rhombohedral ordered Ga0.75Al0.25As0.5Sb0.5 [R3m, no. 160], uniaxial strain ε = +2% along [1-100] by Hartree-Fock → volume 27.3 Å³/atom
hexagonal RuNbSi [P-6m2, no. 187], ε_biax = +1% in the (10-10) plane by PBEsol → volume 14.7 Å³/atom
trigonal In3NAs2 [P3m1, no. 156], ε_biax = -2% in the (10-10) plane by r2SCAN → volume 23.4 Å³/atom
tetragonal AlAuTe2 [I-42d, no. 122] by r2SCAN → volume 30.0 Å³/atom